DFT results

Formula  Symmetry  Method  Remark  Result
BaPtH2  R-3m, #166  PET-MAD-S 1.6 (machine-learned potential)  -  bulk modulus K 36 GPa
MnCo2Al4  R-3m, #166  LDA  not the ground state  total magnetic moment per atom 0.42 μB per atom